First-principles data

reaction Rh(acac)(cod)* → Rh(cod)* + acac* on Rh(211) precovered with 11.2 H per nm², 1.78 nm² cell, acac: acetylacetonate, cod: 1,5-cyclooctadiene | RPBE//rev-vdW-DF2 (remark: only an estimate, as no saddle converged; the reactant is unbound in this method, so this means little; the top lies below the separated reactants or products) | barrier height from the adsorbed reactant to the transition state: -0.48 eV
the reaction cyclo[C(CH2CH3)(O)CHCCCH]* → CH3CH2C(O)CHCCCH* on Ir(100) | r2SCAN+rVV10//rev-vdW-DF2 (remark: the same calculation in rev-vdW-DF2 missed its lab check) | barrier height from the adsorbed reactant to the transition state: 1.06 eV
*BH3 → *BH2 + *H on N(CH3)2*-precovered Mo(110), 4.5 N(CH3)2* nm⁻², supercell area of 1.12 nm² | rev-vdW-DF2 (remark: this method missed its lab check on clean surfaces' barriers; the layer rearranges into a higher form than its reference, and a lower one may exist) | barrier height from the adsorbed reactant to the transition state: 0.19 eV | reverse reaction barrier with respect to separately adsorbed products: 0.43 eV | TS energy shift, covered minus clean surface, gas-referenced: 0.43 eV